Calculated properties

Crystal & Space group & Theory & Density of states within about 0.4 eV of the Fermi energy [states/eV per atom] \\
\hline
tetragonal hafnium zirconium carbide (Hf$_{3}$ZrC$_{4}$) & P4/mmm & HISS & 0.085 \\